## NaMg$_{2}$AlB$_{4}$ in P6$_{3}$/mmc
r2SCAN results
total magnetic moment per atom: 0.0 μB/atom

## BaSrSn in Pnma, (101) face
PBEsol results
surface energy: 0.6 J/m2